At the r²SCAN+rVV10 level, the band of the O-H stretch of weakly hydrogen-bonded OH bonded to Si (2 modes per cell) at the reacting site before the step O-H* + SiPh(OMe)3 → O-SiPh(OMe)2* + MeOH on α-cristobalite SiO₂(101) surface with 4.9 single silanol groups per nm² (1.6 nm² supercell) (remark: not checked against measurements) shows an out-of-plane IR intensity per cell of 36 km/mol.
According to PBEsol, the band of the bend of CH bonded to two C and Ru (the 5th highest in wavenumber of 6 such; 2 modes per cell) at the reacting site after the step Si-H* + RuCp2 → Si-Ru(C5H5)* + CpH on H/Si(100)-(2×1) at 1 ML coverage (one H on each dimerized Si) (1.2 nm² supercell) (remark: not checked against measurements; the product may have lower forms; rough, from few k-points) has an in-plane infrared intensity Ix + Iy per cell of 3.8 km/mol.